PBEsol predicts that Cd2SnSiP4 in I-4 has a hole conductivity effective mass (directional harmonic mean) of 0.294 m0, a Hill shear modulus of 34.26 GPa, an isotropic Young's modulus in the Voigt–Reuss–Hill (VRH) scheme of 88.86 GPa, a single-crystal elastic constant C11 of 105.5 GPa and a single-crystal elastic constant C12 of 55.87 GPa.
PBEsol+SOC gives a vanadium-on-Pd substitution in pyrite-type palladium dinitride in Pa-3, no. 205 (1 of 16 replaced) (remark: doubtful: the moment doesn't fit the electron count, so bands are partly filled on this k-mesh) a total magnetic moment per cell of 2.419 Bohr magnetons, a largest local spin magnetic moment μ_spin of 2.022 Bohr magnetons and a maximum absolute site-resolved orbital moment m_orb of 0.033 Bohr magnetons.
r2SCAN+D3(BJ)-ATM predicts that triclinic BaVSn₂F₈ in P-1, no. 2 has a net spin moment of 0.2 μ_B/atom.
PET-OMat-S (machine-learned potential) predicts that tetragonal Hg₃STe₂ in I-4m2, no. 119 has a volume of 33 Å³/atom.
r2SCAN gives the (010) face of orthorhombic ordered Si₀.₅Ge₀.₅ in Pnnm, no. 58 (11.8 Å slab, dangling bonds saturated with H) an E_vac − E_VBM of 4.6 eV.
SG4 predicts that the neutral C interstitial in cubic V₁₅Rh in Pm-3m, no. 221 (cell size N_atoms = 32) has a density of electronic states g(E) within roughly 0.4 eV on either side of the Fermi level of 1.247 states/eV per atom.
TASK gives MnPt2O6 in P-31m (remark: doubtful) an electron effective mass of 1.14 m0.
HSE06 gives the (110) face of monoclinic LaCN₂F in P2₁/m, no. 11 (t_film = 12.6 Å) a surface energy γ of 0.5 J/m^2.
PBEsol gives orthorhombic La₂RuNi₃As₄ in C222, no. 21 a density of electronic states g(E) within roughly 0.4 eV on either side of the Fermi level of 0.560 states/eV per atom.
r2SCAN predicts that the (101) face of tetragonal ScHf₄Rh₅ in P4/mmm, no. 123 (t_film = 12.6 Å) has a surface energy γ of 2.2 J/m^2.
LDA gives a freestanding sheet of monoclinic TaMo₃S₄Se₄ in Pm, no. 6 (2 monolayers) (remark: doubtful) a workfunction of 5.7 eV.
PBEsol predicts that the (11-20) face of hexagonal Ni₆In₂SnSb in P-6m2, no. 187 (t_film = 6.2 Å) has a computed bandgap of 0.0 eV.